rev-vdW-DF2 gives an ordered monolayer of the amine C8H19N (R-NH2 → RNH2*, R = octyl) on clean TiC(100) surface (remark: not checked against measurements; a small difference, which magnifies errors) a ΔE_rxn per additional molecule for a coverage change from 3.57 to 4.29 nm⁻² (exothermic if negative) of -1.2 eV and a ΔE_rxn per additional molecule for a coverage change from 4.29 to 5.36 nm⁻² (exothermic if negative) of -1.2 eV.
optB88-vdW on rev-vdW-DF2 geometries predicts that an ordered monolayer of the phosphonic acid C12H24F3O3P (R-PO(OH)2 → RPO3H* + H*, R = 12,12,12-trifluorododecyl, H* on a surface anion) on clean rutile SnO2 (110) surface (remark: not checked against measurements; sensitive to the slab's thickness; a small difference, which magnifies errors; at one density or more, a proton has passed between the heads, so the equation gives their average form; at one density or more, protons moved, so the layer isn't quite the equation's product) has a ΔE_rxn per additional molecule for a coverage change from 2.33 to 3.11 nm⁻² (exothermic if negative) of -3.7 eV.